Task: estimate the RPBE result for Cr substituting for Mo (Cr_Mo) in molybdenum disilicide [I4/mmm] (remark: not checked against measurements).
Answer: relative formation energy of Cr (most stable site = 0) under extreme Mo-rich conditions, at which a native defect forms at no energy cost 1.78 eV, relative formation energy of Cr (most stable site = 0) under extreme Si-rich conditions, at which a native defect forms at no energy cost 0.00 eV and formation energy above that of the most favorable Cr site, for chemical potentials at the middle of their allowed range 0.00 eV

Q: What does HSE06 on r2SCAN geometries give for a Zn atom (bonded to 4 O at 1.95 to 2.06 Å) in In-Ga-Zn oxide (amorphous, 5:1:6 metal atomic ratio) (defect-free, melt-quenched sample 4) (remark: such values missed their lab check; a learned potential made the glass)?
A: The electric quadrupole interaction constant C_Q(⁶⁷Zn) is -20.9 MHz.

Task: estimate the HSE06 ΔSCF on r2SCAN+rVV10 geometries result for a C atom (in C3H9Si; bonded to 3 H and Si; one of 3 alike) of the adsorbed product of the step O-H* + SiMe3(NMe2) → O-SiMe3* + HNMe2 on OH-terminated amorphous HfO2 (6.7 OH nm⁻²) (surface coverage 0.84 nm⁻²) (remark: not checked against measurements; one small patch, and a learned potential made the glass; the product may have lower forms).
Answer: C 1s core-level shift (CLS) from the C site with 3 H and one Si as nearest neighbors in an isolated DMATMS molecule -1.16 eV

Task: estimate the RPBE//rev-vdW-DF2 result for AlH(CH3)2F* dissociation into Al(CH3)2F* and H* on Al-terminated RuAl(100) with 13.0 preadsorbed F atoms per nm² (surface cell area 1.07 nm²) (remark: the layer rearranges into a higher form than its reference, and a lower one may exist; an adsorbed state may be short-lived; the surface itself rearranges; no saddle, and the path may rise further; the top lies below the separated reactants or products).
Answer: energy of the highest point on the proposed reaction path with respect to the isolated adsorbed products -0.35 eV